DFT results

Nb$_{6}$Mo$_{5}$Cu in #71
functional: r²SCAN+SOC
density of states within about 0.4 eV of the Fermi energy: 0.692 states/eV per atom

BaGaGe in P63/mmc, La substituting for Ba (site 2 of 2), 1 in 12
functional: PBEsol
density of states within about 0.4 eV of the Fermi energy: 0.438 states/eV per atom

MnRh$_{2}$In in #225
functional: HSE06
remark: not the ground state
density of states within about 0.4 eV of the Fermi energy: 0.263 states/eV per atom
electron spin polarization in an energy window around E$_{F}$: -16.14 %
maximum site-projected spin moment: 4.355 μ_B

TiNbMo14 in Cmmm, neutral Nb-on-Mo antisite (site 1 of 6), 32-atom cell
functional: PBEsol
density of states within about 0.4 eV of the Fermi energy: 0.555 states/eV per atom

MgFe3C in Pm-3m
functional: mBEEF
density of states within about 0.4 eV of the Fermi energy: 0.814 states/eV per atom
electron spin polarization in an energy window around E$_{F}$: -55.31 %
maximum site-projected spin moment: 2.386 μ_B

BaLaPd$_{2}$As$_{2}$ in #164, neutral interstitial oxygen, supercell of 24 atoms
functional: r2SCAN
density of states within about 0.4 eV of the Fermi energy: 0.287 states/eV per atom

WAl5 in P6322
functional: OFR2
density of states within about 0.4 eV of the Fermi energy: 0.199 states/eV per atom

CaTaAs$_{2}$ in #166
functional: HISS
density of states within about 0.4 eV of the Fermi energy: 0.372 states/eV per atom

CrCo2In in Fm-3m, Ag substituting for In, 1 in 8
functional: HSE06
density of states within about 0.4 eV of the Fermi energy: 0.407 states/eV per atom
electron spin polarization in an energy window around E$_{F}$: 16.51 %
net spin magnetization integrated over the cell: 52.23 μ_B
maximum site-projected spin moment: 3.153 μ_B

Cu$_{2}$RhSe$_{4}$ in #10, neutral selenium vacancy (next to 2 Cu, 1 Rh and 1 Se), supercell of 28 atoms
functional: HSE06
density of states within about 0.4 eV of the Fermi energy: 0.324 states/eV per atom

Y$_{2}$AgSn in #123
functional: HSE06
density of states within about 0.4 eV of the Fermi energy: 0.607 states/eV per atom

Mn$_{2}$CoGa in #216
functional: AM05
density of states within about 0.4 eV of the Fermi energy: 1.067 states/eV per atom
electron spin polarization in an energy window around E$_{F}$: -27.38 %
maximum site-projected spin moment: 3.122 μ_B

MgHf$_{12}$Al$_{3}$ in #123
functional: rev-vdW-DF2
density of states within about 0.4 eV of the Fermi energy: 0.817 states/eV per atom

YbPdCu$_{4}$ in #216, nickel-on-copper substitution, substitution level 1/16
functional: r²SCAN+rVV10
density of states within about 0.4 eV of the Fermi energy: 2.326 states/eV per atom

Ag3Cu2 in R-3m, neutral Cu vacancy, 35-atom cell
functional: r²SCAN+rVV10
density of states within about 0.4 eV of the Fermi energy: 0.272 states/eV per atom

α-titanium in #194
functional: r²SCAN-L
remark: doubtful: the average over energy may be far from the value at the Fermi level itself, and can even change the other way
density of states within about 0.4 eV of the Fermi energy: 1.203 states/eV per atom

Ni2BiSbO8 in Imm2
functional: PBEsol
density of states within about 0.4 eV of the Fermi energy: 0.303 states/eV per atom
electron spin polarization in an energy window around E$_{F}$: -21.74 %
maximum site-projected spin moment: 0.787 μ_B
mixing energy relative to NiBiO$_{4}$ and NiSbO$_{4}$ in the I41md structure: 6.193 meV atom⁻¹

Sr$_{3}$AlO in #221, neutral oxygen vacancy, supercell of 40 atoms
functional: r2SCAN
density of states within about 0.4 eV of the Fermi energy: 0.685 states/eV per atom

Hf$_{5}$Ga$_{3}$ in #193, neutral native gallium interstitial, supercell of 32 atoms
functional: optB88-vdW
density of states within about 0.4 eV of the Fermi energy: 0.773 states/eV per atom

Sc$_{2}$ZnGa in #123
functional: r²SCAN+SOC
density of states within about 0.4 eV of the Fermi energy: 0.583 states/eV per atom

HfTi2CrC4 in P-1, B substituting for C (next to 2 Cr, 1 Hf and 3 Ti), 1 in 16
functional: PBEsol
density of states within about 0.4 eV of the Fermi energy: 0.403 states/eV per atom
electron spin polarization in an energy window around E$_{F}$: 21.71 %
net spin magnetization integrated over the cell: 3.18 μ_B
maximum site-projected spin moment: 0.970 μ_B

KRuO3 in R-3, neutral K vacancy, 70-atom cell
functional: PBEsol
density of states within about 0.4 eV of the Fermi energy: 0.543 states/eV per atom

TaW$_{3}$S$_{7}$Te in #1, iodine-on-sulfur substitution (site 3 of 7), substitution level 1/14
functional: HSE06+D3(BJ)
density of states within about 0.4 eV of the Fermi energy: 0.138 states/eV per atom

ZrTaSe$_{4}$ in #164, bromine-on-selenium substitution (next to 3 Ta), substitution level 1/16
functional: r²SCAN+D3(BJ)
density of states within about 0.4 eV of the Fermi energy: 0.308 states/eV per atom